{"compound": "Ti3SiC2", "space_group": "P63/mmc, no. 194", "system": "vacancy-mediated Li diffusion, substituting for Si, as a complex with a vacant Si site", "method": "r²SCAN", "remark": "this method missed its lab check; diffusion in real samples may be far faster", "activation energy of diffusion with equilibrium vacancies, referenced to bulk Si [eV]": 3.00}
{"compound": "Pd2Si", "space_group": "P-62m, no. 189", "system": "migration of the Pd vacancy, self-diffusion, X-rich limits taken at the pure elements or where vacancies form spontaneously, without other compounds of the system", "method": "optB86b-vdW on r2SCAN geometries", "remark": "the same calculation in r2SCAN missed its lab check; diffusion in real samples may be far faster", "Q with thermal equilibrium vacancies (Pd-rich limit) [eV]": 2.65, "Q with thermal equilibrium vacancies (Si-rich limit) [eV]": 1.64}
{"compound": "HfB2", "space_group": "P6/mmm, no. 191", "system": "vacancy-mediated W diffusion, at a Hf lattice site with a paired Hf vacancy, rich limits bounded by the pure elements or by spontaneously forming vacancies, no competing compounds included", "method": "r²SCAN", "remark": "this method missed its lab check; may not be converged with the cell's size; a lower path may be missing; diffusion in real samples may be far faster", "Q with thermal equilibrium vacancies (Hf-rich limit) [eV]": 10.99, "Q with thermal equilibrium vacancies (B-rich limit) [eV]": 7.78}
{"compound": "TiTaN2", "space_group": "I41/amd, no. 141", "system": "vacancy-mediated Bi diffusion, alloy with ordered site occupancy, diffusing atom at a N lattice site, forming a pair with a missing N atom", "method": "optB86b-vdW on r2SCAN geometries", "remark": "the same calculation in r2SCAN missed its lab check; diffusion in real samples may be far faster", "activation energy of diffusion with equilibrium vacancies, referenced to N2 [eV]": 4.20}
{"compound": "Ta2AlC", "space_group": "P63/mmc, no. 194", "system": "vacancy-mediated Zr diffusion, Zr substituting for Al together with an Al vacancy as the initial state, whose lowest-energy solute-vacancy complex places Zr on an Ta site", "method": "RPBE on r2SCAN geometries", "remark": "the same calculation in r2SCAN missed its lab check; diffusion in real samples may be far faster", "activation energy of diffusion with equilibrium vacancies, referenced to bulk Al [eV]": 3.77}
{"compound": "TaN", "space_group": "P-62m, no. 189", "system": "vacancy-mediated Ru diffusion, at a Ta lattice site with a paired Ta vacancy, rich limits bounded by the pure elements or by spontaneously forming vacancies, no competing compounds included", "method": "PBEsol on r2SCAN geometries", "remark": "the same calculation in r2SCAN missed its lab check; may not be converged with the cell's size; diffusion in real samples may be far faster", "Q with thermal equilibrium vacancies (Ta-rich limit) [eV]": 6.57, "Q with thermal equilibrium vacancies (N-rich limit) [eV]": 3.88}
{"compound": "Al3Sc", "space_group": "Pm-3m, no. 221", "system": "vacancy-mediated Re diffusion, at an Al lattice site with a paired Al vacancy, rich limits bounded by the pure elements or by spontaneously forming vacancies, no competing compounds included", "method": "RPBE on r2SCAN geometries", "remark": "the same calculation in r2SCAN missed its lab check; diffusion in real samples may be far faster", "Q with thermal equilibrium vacancies (Al-rich limit) [eV]": 3.54, "Q with thermal equilibrium vacancies (Sc-rich limit) [eV]": 2.96}
{"compound": "Mo3Si", "space_group": "Pm-3n, no. 223", "system": "vacancy-mediated Pd diffusion, at a Mo lattice site with a paired Mo vacancy, rich limits bounded by the pure elements or by spontaneously forming vacancies, no competing compounds included", "method": "RPBE on r2SCAN geometries", "remark": "the same calculation in r2SCAN missed its lab check; an upper bound; diffusion in real samples may be far faster", "Q with thermal equilibrium vacancies (Mo-rich limit) [eV]": 3.78, "Q with thermal equilibrium vacancies (Si-rich limit) [eV]": 3.37}
{"compound": "Ru2Al3", "space_group": "I4/mmm, no. 139", "system": "vacancy-mediated Nb diffusion, at an Al lattice site with a paired Al vacancy, rich limits bounded by the pure elements or by spontaneously forming vacancies, no competing compounds included", "method": "r²SCAN", "remark": "this method missed its lab check; a lower, disordered structure isn't counted; an upper bound; diffusion in real samples may be far faster", "Q with thermal equilibrium vacancies (Ru-rich limit) [eV]": 3.28, "Q with thermal equilibrium vacancies (Al-rich limit) [eV]": 4.55}
{"compound": "Ta2C", "space_group": "P-3m1", "system": "V migration by the vacancy mechanism, on Ta's site, paired with a vacancy of Ta, rich limits set by the pure elements or spontaneous vacancies, ignoring other compounds", "method": "optB86b-vdW on r2SCAN geometries", "remark": "the same calculation in r2SCAN missed its lab check; diffusion in real samples may be far faster", "Q with thermal equilibrium vacancies (Ta-rich limit) [eV]": 8.51, "Q with thermal equilibrium vacancies (C-rich limit) [eV]": 7.52}
{"compound": "Ni3Si", "space_group": "Pm-3m", "system": "Ge migration by the vacancy mechanism, starting from Ge on Ni's site and a vacancy of Ni, whose lowest pair has Ge moved to Si's site, rich limits set by the pure elements or spontaneous vacancies, ignoring other compounds", "method": "optB86b-vdW on r2SCAN geometries", "remark": "the same calculation in r2SCAN missed its lab check; an upper bound; diffusion in real samples may be far faster", "Q with thermal equilibrium vacancies (Ni-rich limit) [eV]": 2.24, "Q with thermal equilibrium vacancies (Si-rich limit) [eV]": 1.64}
{"compound": "Hf", "space_group": "P63/mmc, no. 194", "system": "vacancy-mediated Os diffusion, substituting for Hf, as a complex with a vacant Hf site", "method": "RPBE on r2SCAN geometries", "remark": "the same calculation in r2SCAN missed its lab check on differences between solutes", "activation energy for diffusion including vacancy formation, thermal equilibrium vacancies [eV]": 3.01, "Q at fixed vacancy concentration [eV]": 0.77}
{"compound": "Ag", "space_group": "Fm-3m, no. 225", "system": "vacancy-mediated Ir diffusion, substituting for Ag, as a complex with a vacant Ag site", "method": "optB86b-vdW on r2SCAN geometries", "remark": "the same calculation in r2SCAN missed its lab check on differences between solutes", "activation energy for diffusion including vacancy formation, thermal equilibrium vacancies [eV]": 2.38, "Q at fixed vacancy concentration [eV]": 1.43}
{"compound": "Ti5Si3", "space_group": "P63/mcm, no. 193", "system": "vacancy-mediated vanadium diffusion, at a Ti lattice site with a paired Ti vacancy, rich limits bounded by the pure elements or by spontaneously forming vacancies, no competing compounds included", "method": "r²SCAN", "remark": "this method missed its lab check; diffusion in real samples may be far faster", "Q with thermal equilibrium vacancies (Ti-rich limit) [eV]": 6.02, "Q with thermal equilibrium vacancies (Si-rich limit) [eV]": 4.71}
{"compound": "TiSi2", "space_group": "Fddd", "system": "Cd migration by the vacancy mechanism, on Si's site, paired with a vacancy of Si, axes a < b < c, rich limits set by the pure elements or spontaneous vacancies, ignoring other compounds", "method": "optB86b-vdW on r2SCAN geometries", "remark": "the same calculation in r2SCAN missed its lab check; diffusion in real samples may be far faster", "Q with thermal equilibrium vacancies (Ti-rich limit) [eV]": 2.11, "Q with thermal equilibrium vacancies (Si-rich limit) [eV]": 2.94}
{"compound": "V2N", "space_group": "P-31m, no. 162", "system": "vacancy-mediated Mg diffusion, substitutional on the V site, paired with a V vacancy, chemical potentials limited by the elemental phases or spontaneous vacancy formation, competing compounds neglected", "method": "optB86b-vdW on r2SCAN geometries", "remark": "the same calculation in r2SCAN missed its lab check; diffusion in real samples may be far faster", "Q with thermal equilibrium vacancies (V-rich limit) [eV]": 5.32, "Q with thermal equilibrium vacancies (N-rich limit) [eV]": 3.68}